Calculated properties

monoclinic Ca3PbSn2Te6 (C2/m, #12), biaxial ε_∥ = +1%, (001) plane by GGA-PBEsol -> strain energy 1.688 meV per atom, half-trace of the in-plane stress tensor (compression negative) 0.841 GPa
tetragonal cadmium diarsenide (I4122, #98), biaxial ε_∥ = -4.5%, (110) plane by BLYP+D3(BJ)-ATM -> strain energy 36.69 meV per atom, half-trace of the in-plane stress tensor (compression negative) -5.616 GPa
orthorhombic AlAsInP (Pmm2, #25), biaxial ε_∥ = -2.4%, (010) plane by GGA-PBEsol -> strain energy 11.82 meV per atom, half-trace of the in-plane stress tensor (compression negative) -3.303 GPa
10H-carborundum (P3m1, #156), -1% [0001] uniaxial strain by GGA-PBEsol -> strain energy 1.743 meV per atom, uniaxial stress (+ tensile, − compressive) -5.423 GPa